LDA predicts that the (010) surface of TiVO4 (Cmmm) (9.7 Å film) has a surface energy γ of 0.8 J/m^2.